Simulation summary

Sn2TiZrBa4O12 in I4/mmm, #139 by DFT-PBEsol => ΔHf -2.85 eV/atom
Al3B5N8 in Cm, #8, neutral N monovacancy (V_{N}) (site 7 of 8), 32-atom cell by DFT-PBEsol (remark: doubtful) => total magnetic moment per cell 0.342 μ_B, maximum spin magnetic moment on a single atom 0.048 μ_B
antifluorite lithium telluride, (111) face, 3.7 Å film by HSE06@PBE => ionization potential 5.18 eV
titanium disilicide (TiSi2), film with its surfaces parallel to the (001) planes, about 11 Å thick by DFT-PBEsol => workfunction 3.75 eV
AlRhCo in P3m1, #156, (11-20) face, 6.7 Å film by revPBE => workfunction 4.16 eV
scandium aluminate (ScAlO3) in R3c, #161, substitutional Pb on the Al site (Pb_{Al}), 25% Pb by DFT-PBEsol => calculated largest gap near EF 2.454 eV, calculated HOMO-LUMO gap 0.064 eV
In2AlAs2Sb in P3m1, Si substituting for Al, 1 in 4 by PBE+D3 (remark: doubtful: it includes the strain energy of another functional's geometry) => substitution energy 1.43 eV
BiSbTe3 in P2/m, #10, nanosheet, 1 layer by PBE0@PBE => calculated Eg 1.79 eV
wurtzite magnesium telluride, (10-10) face, 11.9 Å film by r2SCAN+D4 => ionization potential 6.06 eV
AlGa2InO6 in R3, #146, neutral In-on-Al antisite defect (In_{Al}), 40-atom cell by DFT-PBEsol => average nearest-neighbor outward relaxation at the defect site 0.168 Å, maximum atomic displacement in the host lattice 0.226 Å
tin diselenide (SnSe2), neutral Sn monovacancy (V_{Sn}) in a sheet, under +0.5% of biaxial strain in its plane, 36-atom cell by PBE+D3(BJ) => electron affinity (EA) 5.20 eV
indium(I) chloride (InCl) in Cmcm, #63, (001) face, 13.4 Å film by DFT (r2SCAN) => mean distance to the closest neighbouring atom 2.807 Å, film thickness t from the outermost nuclear positions 10.83 Å, shortest interatomic distance 2.720 Å
Cu2Sb-type MnAlGe in P4/nmm, (100) surface, 9.6 Å film by DFT-PBEsol => mean density of states in a window of roughly ±0.2 eV centred on EF 0.562 states/eV per atom, spin polarisation of the electronic states near the Fermi level -13.93 %, maximum spin magnetic moment on a single atom 2.520 μ_B
NbSi3C4 in R3m, #160, (11-20) face, 6.3 Å film by DFT (r2SCAN) => surface energy per unit area 2.27 J/m^2
SrHg, (110) film, about 8 Å thick, with Ba for the outermost Sr by PBE+D3(BJ) => workfunction 2.46 eV
CsCl-type cesium hydride, (110) face, 13.6 Å film by DFT (r2SCAN) => ionization potential 2.97 eV
Co3IrSi4 in R3, #146 by DFT-PBEsol => a 6.339 Å, cell length c 7.788 Å
cubic gallium antimonide, (110) face, 8.6 Å film by DFT-PBEsol => ionization potential 4.53 eV [expt.: ionisation energy 4.79 eV (single crystal, (110) face, 1x1 surface)]
A15 PtNb3, neutral Nb-on-Pt antisite defect (Nb_{Pt}), 32-atom cell by DFT-PBE => mean density of states in a window of roughly ±0.4 eV centred on EF 0.954 states/eV per atom
spinel magnesium gallate in Fd-3m, #227 by SevenNet-l3i5 (machine-learned potential) => atomic volume 10.8 Å³/atom
Lu2GeSiO7 in Cm, #8 by DFT-PBE => calculated Eg 4.34 eV
monoclinic indium monoselenide in C2/m, #12, nanosheet, 1 layer by PBE+D3(BJ) => ionization potential 5.44 eV
GaInO3 in R3c, #161, substitutional Zn on the Ga site (Zn_{Ga}), 25% Zn by DFT-PBE => total magnetic moment per cell 1 μ_B, maximum spin magnetic moment on a single atom 0.176 μ_B
GeSi5 in Imm2, #44, neutral interstitial Ge (Ge_{i}), 30-atom cell, Ge-rich by DFT (r2SCAN) => E_form 4.52 eV